nickel monoaluminide in Pm-3m, anti-phase boundary on the (110) plane, with a shift of 1/2[1-11], after sliding sideways from the ideal structure, under 2% tensile biaxial strain in the plane by r2SCAN (remark: rough) -> expansion normal to the fault plane 0.09 Å
indium(III) phosphide in F-43m, coherent twin boundary with (111) as the twin plane, a rotation twin, with 2×10²⁰ free electrons per cm³ by r2SCAN -> expansion normal to the fault plane 0.005 Å
silicon carbide in F-43m, intrinsic stacking fault (ISF) on (111), with 10×10²⁰ free electrons per cm³ by r2SCAN -> expansion normal to the fault plane 0.017 Å
cadmium telluride in F-43m, (111) nanotwin three interplanar spacings thick, both faces together by r2SCAN -> expansion normal to the fault plane 0.022 Å, electron potential energy discontinuity at the fault, positive if higher on the cation-face side 0.015 eV
boron nitride in F-43m, coherent twin boundary with (111) as the twin plane, a rotation twin, under 2% tensile biaxial strain in the plane by r2SCAN -> expansion normal to the fault plane 0.021 Å, electron potential energy discontinuity at the fault, positive if higher on the cation-face side 0.053 eV
Ag in Fm-3m, intrinsic stacking fault on (111) by r2SCAN (remark: rough) -> expansion normal to the fault plane 0.02 Å
rhodium metal in Fm-3m, coherent twin boundary with (111) as the twin plane, under 2% tensile biaxial strain in the plane by r2SCAN (remark: rough) -> expansion normal to the fault plane -0.01 Å
ZnO in P63mc, I2 stacking fault on (0001), under 2% compressive biaxial strain in the plane by r2SCAN -> expansion normal to the fault plane 0.013 Å, electron potential energy discontinuity at the fault, positive if higher on the cation-face side -0.100 eV
indium(III) arsenide in F-43m, intrinsic stacking fault (ISF) on (111), with 10×10²⁰ free electrons per cm³ by r2SCAN -> expansion normal to the fault plane 0.008 Å
gallium(III) nitride in P63mc, growth-type intrinsic stacking fault (I1) on (0001) by r2SCAN -> expansion normal to the fault plane 0.006 Å, electron potential energy discontinuity at the fault, positive if higher on the cation-face side -0.092 eV
gallium(III) arsenide in P63mc, (0001) ESF by r2SCAN -> expansion normal to the fault plane -0.056 Å, electron potential energy discontinuity at the fault, positive if higher on the cation-face side -0.001 eV
titanium in P63/mmc, I2 stacking fault on (0001), in a short supercell by r2SCAN (remark: rough) -> expansion normal to the fault plane 0.09 Å
BAs in F-43m, intrinsic stacking fault on (111), with 10×10²⁰ free electrons per cm³ by r2SCAN -> expansion normal to the fault plane 0.02 Å
indium(III) nitride in P63mc, I2 stacking fault on (0001), with 10×10²⁰ free electrons per cm³ by r2SCAN -> expansion normal to the fault plane 0.032 Å
beryllium in P63/mmc, coherent twin boundary with (10-11) as the twin plane by r2SCAN (remark: rough) -> expansion normal to the fault plane 0.06 Å
intrinsic (111) fault in a sphalerite-structure GaAs0.5Sb0.5 random alloy, without segregation by r2SCAN -> fault-normal expansion 0.034 Å
I2 stacking fault on (0001) in a random wurtzite Al0.917Y0.083N alloy, without segregation by r2SCAN -> fault-normal expansion 0.085 Å
intrinsic stacking fault on (111) in a random diamond-cubic Si0.833Ge0.167 alloy, without segregation by r2SCAN -> fault-normal expansion 0.04 Å
the I2 stacking fault on (0001) in a random hcp Ti0.917Al0.083 alloy, without segregation by r2SCAN (remark: this method probably overstates the magnetism; rough) -> fault-normal expansion 0.07 Å
cadmium sulphide in P63mc, inversion boundary (IDB* model) with (10-10) boundary plane, under 3% tensile strain along the plane's normal, counting the work against that constant stress by r2SCAN -> expansion normal to the fault plane 0.10 Å
carbon in Fd-3m, intrinsic stacking fault (ISF) on (111), under 3% compressive strain along the plane's normal, counting the work against that constant stress by r2SCAN -> expansion normal to the fault plane 0.066 Å
aluminum arsenide in F-43m, anti-phase boundary on the (110) plane, after sliding sideways from the ideal structure by r2SCAN -> expansion normal to the fault plane 0.10 Å
CuPd in Pm-3m, anti-phase boundary on the (110) plane, with a shift of 1/2[1-11], after sliding sideways from the ideal structure by r2SCAN (remark: rough) -> expansion normal to the fault plane 0.01 Å
aluminum nitride in P63mc, I2 stacking fault on (0001), in a short supercell by r2SCAN -> expansion normal to the fault plane 0.067 Å
intrinsic (111) fault in a sphalerite-structure In0.25Al0.75P random alloy, without segregation by r2SCAN -> fault-normal expansion 0.022 Å
(0001) generalized stacking fault at a displacement of ½ × 1/3[1-100] in random hcp Ru0.917Pt0.083, without segregation by r2SCAN (remark: rough) -> fault-normal expansion 0.10 Å
I2 stacking fault on (0001) in a random wurtzite Zn0.917Mg0.083O alloy, without segregation by r2SCAN -> fault-normal expansion 0.028 Å
germanium in Fd-3m, intrinsic stacking fault (ISF) on (111), under 2% compressive biaxial strain in the plane by r2SCAN -> expansion normal to the fault plane 0.023 Å
copper in Fm-3m, intrinsic stacking fault (ISF) on (111) by r2SCAN (remark: rough) -> expansion normal to the fault plane 0.01 Å
I2 stacking fault on (0001) in a random wurtzite Ga0.25Al0.75N alloy, without segregation by r2SCAN -> fault-normal expansion 0.043 Å
intrinsic (111) fault in a sphalerite-structure Ga0.75In0.25Sb random alloy, without segregation by r2SCAN -> fault-normal expansion 0.032 Å
I2 stacking fault on (0001) in a random wurtzite Zn0.667Mg0.333O alloy, without segregation by r2SCAN -> fault-normal expansion 0.052 Å